Relaxed structures from a DFT study of MoF6 adsorbed on bare wurtzite ZnO(10-10)

They can include metastable forms and reference structures, such as a clean host or a free molecule. Learned potentials proposed many of the starting structures, and made any amorphous part.

A slab (F6MoO64Zn64), relaxed in r2SCAN+rVV10 with the first 64 atoms held:
135
Lattice="12.9027 0 0 0 10.3924 0 0 0 30" pbc="T T F"
O 1.611 1.972 5
O 4.837 1.972 5
O 8.062 1.972 5
O 11.288 1.972 5
O 1.611 7.168 5
O 4.837 7.168 5
O 8.062 7.168 5
O 11.288 7.168 5
Zn 1.607 0.163 5.344
Zn 4.833 0.163 5.344
Zn 8.059 0.163 5.344
Zn 11.284 0.163 5.344
Zn 1.607 5.359 5.344
Zn 4.833 5.359 5.344
Zn 8.059 5.359 5.344
Zn 11.284 5.359 5.344
Zn 3.224 2.578 5.815
Zn 6.45 2.578 5.815
Zn 9.675 2.578 5.815
Zn 12.901 2.578 5.815
Zn 3.224 7.774 5.815
Zn 6.45 7.774 5.815
Zn 9.675 7.774 5.815
Zn 12.901 7.774 5.815
O 3.22 4.541 5.964
O 6.446 4.541 5.964
O 9.671 4.541 5.964
O 12.897 4.541 5.964
O 3.22 9.737 5.964
O 6.446 9.737 5.964
O 9.671 9.737 5.964
O 12.897 9.737 5.964
O 0.003 1.941 7.765
O 3.228 1.941 7.765
O 6.454 1.941 7.765
O 9.68 1.941 7.765
O 0.003 7.137 7.765
O 3.228 7.137 7.765
O 6.454 7.137 7.765
O 9.68 7.137 7.765
Zn -0.001 5.179 7.878
Zn 3.225 5.179 7.878
Zn 6.45 5.179 7.878
Zn 9.676 5.179 7.878
Zn -0.001 10.376 7.878
Zn 3.225 10.376 7.878
Zn 6.45 10.376 7.878
Zn 9.676 10.376 7.878
Zn 1.616 2.556 8.675
Zn 4.841 2.556 8.675
Zn 8.067 2.556 8.675
Zn 11.293 2.556 8.675
Zn 1.616 7.752 8.675
Zn 4.841 7.752 8.675
Zn 8.067 7.752 8.675
Zn 11.293 7.752 8.675
O 1.612 4.53 8.758
O 4.838 4.53 8.758
O 8.064 4.53 8.758
O 11.289 4.53 8.758
O 1.612 9.726 8.758
O 4.838 9.726 8.758
O 8.064 9.726 8.758
O 11.289 9.726 8.758
O 11.29 7.145 10.55
O 1.599 1.931 10.572
O 4.838 1.94 10.562
O 8.076 1.931 10.571
O 11.29 1.933 10.552
Zn 1.626 5.182 10.626
Zn 4.837 5.165 10.648
Zn 8.048 5.182 10.626
Zn 11.289 5.181 10.62
O 4.838 7.143 10.587
O 1.597 7.154 10.572
O 8.079 7.154 10.571
Zn 1.623 10.347 10.63
Zn 8.051 10.348 10.63
Zn 4.837 10.352 10.639
Zn 11.289 10.364 10.604
Zn 3.219 2.59 11.445
Zn 6.456 2.59 11.444
Zn 9.697 2.587 11.458
Zn 12.882 2.586 11.46
O 0.001 4.536 11.499
O 9.674 4.537 11.499
Zn 3.21 7.769 11.49
Zn 6.467 7.769 11.491
Zn 9.706 7.764 11.5
Zn 12.873 7.764 11.501
O 3.225 9.733 11.54
O 6.449 9.733 11.54
O 9.695 9.742 11.537
O 12.882 9.743 11.539
O 3.22 4.551 11.557
O 6.455 4.551 11.557
Zn 9.592 0.074 13.349
O 9.697 7.083 13.344
O 12.88 7.084 13.345
Zn 0.078 0.073 13.354
O 3.239 1.926 13.351
O 6.433 1.927 13.35
O 9.746 2.016 13.382
O 12.829 2.015 13.384
Zn 0.073 5.102 13.403
Zn 9.6 5.101 13.402
O 3.162 7.166 13.418
O 6.513 7.167 13.419
Zn 3.203 5.195 13.516
Zn 6.471 5.195 13.516
Zn 3.252 10.345 13.487
Zn 6.418 10.345 13.486
Zn 1.619 2.688 14.005
Zn 8.053 2.688 14.005
Zn 4.836 2.786 13.967
Zn 4.838 7.893 14.003
Zn 1.501 7.96 14.09
Zn 8.175 7.961 14.091
O 1.59 9.805 14.242
O 8.081 9.806 14.238
Zn 11.287 2.831 14.339
O 1.617 4.507 14.322
O 8.056 4.506 14.322
O 4.837 4.596 14.296
O 11.288 4.763 14.329
O 4.836 9.718 14.318
O 11.284 9.869 14.352
Zn 11.287 7.074 14.486
F 10.099 8.205 15.792
F 12.459 8.203 15.796
F 11.279 1.506 15.89
Mo 11.279 9.857 16.154
F 0.051 0.047 16.605
F 9.604 0.048 16.602
F 11.277 9.072 17.833

A slab (F6MoO64Zn64), relaxed in r2SCAN+rVV10 with the first 64 atoms held:
135
Lattice="12.9027 0 0 0 10.3924 0 0 0 30" pbc="T T F"
O 1.611 1.972 5
O 4.837 1.972 5
O 8.062 1.972 5
O 11.288 1.972 5
O 1.611 7.168 5
O 4.837 7.168 5
O 8.062 7.168 5
O 11.288 7.168 5
Zn 1.607 0.163 5.344
Zn 4.833 0.163 5.344
Zn 8.059 0.163 5.344
Zn 11.284 0.163 5.344
Zn 1.607 5.359 5.344
Zn 4.833 5.359 5.344
Zn 8.059 5.359 5.344
Zn 11.284 5.359 5.344
Zn 3.224 2.578 5.815
Zn 6.45 2.578 5.815
Zn 9.675 2.578 5.815
Zn 12.901 2.578 5.815
Zn 3.224 7.774 5.815
Zn 6.45 7.774 5.815
Zn 9.675 7.774 5.815
Zn 12.901 7.774 5.815
O 3.22 4.541 5.964
O 6.446 4.541 5.964
O 9.671 4.541 5.964
O 12.897 4.541 5.964
O 3.22 9.737 5.964
O 6.446 9.737 5.964
O 9.671 9.737 5.964
O 12.897 9.737 5.964
O 0.003 1.941 7.765
O 3.228 1.941 7.765
O 6.454 1.941 7.765
O 9.68 1.941 7.765
O 0.003 7.137 7.765
O 3.228 7.137 7.765
O 6.454 7.137 7.765
O 9.68 7.137 7.765
Zn -0.001 5.179 7.878
Zn 3.225 5.179 7.878
Zn 6.45 5.179 7.878
Zn 9.676 5.179 7.878
Zn -0.001 10.376 7.878
Zn 3.225 10.376 7.878
Zn 6.45 10.376 7.878
Zn 9.676 10.376 7.878
Zn 1.616 2.556 8.675
Zn 4.841 2.556 8.675
Zn 8.067 2.556 8.675
Zn 11.293 2.556 8.675
Zn 1.616 7.752 8.675
Zn 4.841 7.752 8.675
Zn 8.067 7.752 8.675
Zn 11.293 7.752 8.675
O 1.612 4.53 8.758
O 4.838 4.53 8.758
O 8.064 4.53 8.758
O 11.289 4.53 8.758
O 1.612 9.726 8.758
O 4.838 9.726 8.758
O 8.064 9.726 8.758
O 11.289 9.726 8.758
O 1.622 1.935 10.563
O 8.063 1.944 10.562
O 11.287 1.938 10.567
O 4.864 1.952 10.58
Zn 1.615 5.16 10.636
Zn 4.828 5.165 10.622
Zn 8.058 5.167 10.624
Zn 11.31 5.164 10.618
O 1.608 7.134 10.565
O 4.849 7.138 10.562
O 8.061 7.135 10.557
O 11.265 7.137 10.574
Zn 1.613 10.351 10.641
Zn 4.835 10.368 10.637
Zn 8.069 10.364 10.633
Zn 11.293 10.354 10.64
Zn 0.003 2.577 11.447
Zn 3.237 2.584 11.45
Zn 3.231 7.779 11.442
Zn 6.468 7.824 11.446
Zn 12.889 7.77 11.449
Zn 6.48 2.563 11.509
Zn 9.666 2.563 11.474
O 0.005 4.538 11.542
O 3.225 4.544 11.545
O 6.448 4.529 11.521
O 9.681 4.532 11.503
Zn 9.645 7.792 11.484
O 0.001 9.727 11.544
O 3.228 9.736 11.545
O 9.677 9.744 11.542
O 6.453 9.778 11.549
Zn 9.872 5.232 13.335
O 6.44 7.169 13.318
O 0.024 1.917 13.352
O 3.239 1.938 13.361
O 9.651 1.917 13.364
O 6.517 1.966 13.45
Zn 6.276 5.256 13.354
O 3.227 7.137 13.357
O 9.637 7.141 13.39
O 12.876 7.121 13.367
Zn 0.023 5.152 13.493
Zn 3.203 5.172 13.49
Zn 0.007 10.345 13.492
Zn 6.482 10.346 13.507
Zn 9.65 10.318 13.494
Zn 3.221 10.363 13.493
Zn 11.287 2.65 14.002
Zn 1.622 2.742 13.99
Zn 4.854 2.715 14.023
F 8.071 4.557 13.951
Zn 1.599 7.931 13.976
Zn 11.264 7.948 14.01
Zn 4.836 7.976 13.984
O 11.313 4.477 14.25
Zn 8.106 2.548 14.314
O 4.819 4.542 14.28
O 1.617 4.553 14.333
Zn 8.02 7.824 14.309
O 1.617 9.742 14.31
O 8.064 9.696 14.327
O 4.844 9.789 14.309
O 11.288 9.766 14.306
F 7.569 6.524 15.803
F 8.841 3.181 16.014
F 6.714 4.279 16.327
O 9.787 5.552 16.276
Mo 8.348 4.993 16.906
F 7.875 6.178 18.224
F 8.839 3.971 18.346

A slab (F6MoO64Zn64), relaxed in r2SCAN+rVV10 with the first 64 atoms held:
135
Lattice="12.9027 0 0 0 10.3924 0 0 0 30" pbc="T T F"
O 1.611 1.972 5
O 4.837 1.972 5
O 8.062 1.972 5
O 11.288 1.972 5
O 1.611 7.168 5
O 4.837 7.168 5
O 8.062 7.168 5
O 11.288 7.168 5
Zn 1.607 0.163 5.344
Zn 4.833 0.163 5.344
Zn 8.059 0.163 5.344
Zn 11.284 0.163 5.344
Zn 1.607 5.359 5.344
Zn 4.833 5.359 5.344
Zn 8.059 5.359 5.344
Zn 11.284 5.359 5.344
Zn 3.224 2.578 5.815
Zn 6.45 2.578 5.815
Zn 9.675 2.578 5.815
Zn 12.901 2.578 5.815
Zn 3.224 7.774 5.815
Zn 6.45 7.774 5.815
Zn 9.675 7.774 5.815
Zn 12.901 7.774 5.815
O 3.22 4.541 5.964
O 6.446 4.541 5.964
O 9.671 4.541 5.964
O 12.897 4.541 5.964
O 3.22 9.737 5.964
O 6.446 9.737 5.964
O 9.671 9.737 5.964
O 12.897 9.737 5.964
O 0.003 1.941 7.765
O 3.228 1.941 7.765
O 6.454 1.941 7.765
O 9.68 1.941 7.765
O 0.003 7.137 7.765
O 3.228 7.137 7.765
O 6.454 7.137 7.765
O 9.68 7.137 7.765
Zn -0.001 5.179 7.878
Zn 3.225 5.179 7.878
Zn 6.45 5.179 7.878
Zn 9.676 5.179 7.878
Zn -0.001 10.376 7.878
Zn 3.225 10.376 7.878
Zn 6.45 10.376 7.878
Zn 9.676 10.376 7.878
Zn 1.616 2.556 8.675
Zn 4.841 2.556 8.675
Zn 8.067 2.556 8.675
Zn 11.293 2.556 8.675
Zn 1.616 7.752 8.675
Zn 4.841 7.752 8.675
Zn 8.067 7.752 8.675
Zn 11.293 7.752 8.675
O 1.612 4.53 8.758
O 4.838 4.53 8.758
O 8.064 4.53 8.758
O 11.289 4.53 8.758
O 1.612 9.726 8.758
O 4.838 9.726 8.758
O 8.064 9.726 8.758
O 11.289 9.726 8.758
O 1.615 1.943 10.558
O 4.839 1.934 10.552
O 8.047 1.945 10.574
O 11.294 1.951 10.57
Zn 8.065 5.142 10.65
Zn 1.611 5.177 10.611
Zn 4.865 5.153 10.627
Zn 11.272 5.157 10.625
O 1.611 7.144 10.563
O 4.84 7.128 10.565
O 8.069 7.12 10.559
O 11.297 7.131 10.568
Zn 1.623 10.364 10.638
Zn 4.848 10.356 10.642
Zn 8.057 10.362 10.642
Zn 11.279 10.368 10.632
Zn 0.002 7.801 11.44
Zn 3.23 7.79 11.441
Zn 6.459 7.777 11.448
Zn 9.674 7.779 11.445
Zn 0.019 2.577 11.462
Zn 3.236 2.574 11.467
Zn 6.42 2.562 11.507
Zn 9.666 2.577 11.454
O 0.006 4.548 11.529
O 3.216 4.546 11.502
O 3.23 9.738 11.544
O 9.676 9.737 11.545
O 12.898 9.752 11.535
O 6.454 4.527 11.554
O 9.686 4.538 11.568
O 6.456 9.732 11.554
O 3.252 1.995 13.334
O 6.462 7.094 13.345
O 6.41 1.942 13.406
O 9.673 1.94 13.37
O 12.891 1.992 13.374
Zn 3.359 5.152 13.358
Zn 12.795 5.209 13.373
O 0.04 7.145 13.373
O 3.18 7.098 13.356
O 9.692 7.129 13.359
Zn 3.289 0.028 13.488
Zn 12.869 0.009 13.463
Zn 6.459 5.121 13.512
Zn 9.675 5.165 13.52
Zn 6.443 10.37 13.521
Zn 9.668 10.364 13.496
Zn 8.037 2.72 14.004
Zn 11.264 2.758 14.018
Zn 4.835 7.875 13.97
Zn 8.057 7.935 13.975
Zn 1.637 8.048 13.966
Zn 11.3 7.952 13.981
F 1.609 4.46 14.141
Zn 1.641 2.414 14.233
Zn 4.831 2.68 14.328
O 8.079 4.538 14.329
O 4.834 4.566 14.322
O 11.316 4.579 14.345
O 4.84 9.683 14.275
O 8.065 9.744 14.306
O 11.29 9.763 14.301
O 1.618 9.86 14.251
F 4.35 1.879 16.031
F 1.673 2.205 16.164
F 2.853 0.183 17.241
F 3.276 3.783 17.367
Mo 3.016 1.973 17.64
F 4.498 1.771 18.688
O 1.849 2.074 18.818
